When a metal with a share of the trapped electrons at an O vacancy (charge 0) in amorphous In-Ga-Zn oxide (In:Ga:Zn = 1:2:1) is calculated with r2SCAN ΔSCF (remark: not checked against measurements; a learned potential made the glass; some sites include a lasting rearrangement of the glass), the core-level Ga 2p binding-energy shift (relative to its element's mean in the defect-free film, mean over 19 sites where that is Ga) is -0.33 eV, the core-level Ga 2p binding-energy shift (relative to its element's mean in the defect-free film, lowest of 19 sites where that is Ga) is -0.78 eV, the core-level Ga 2p binding-energy shift (relative to its element's mean in the defect-free film, highest of 19 sites where that is Ga) is 0.04 eV, the scatter (1σ) of the core-level Ga 2p binding-energy shift (over 19 sites where that is Ga) is 0.25 eV, the core-level In 3d binding-energy shift (relative to its element's mean in the defect-free film, mean over 11 sites where that is In) is -0.43 eV and the core-level In 3d binding-energy shift (relative to its element's mean in the defect-free film, lowest of 11 sites where that is In) is -0.93 eV.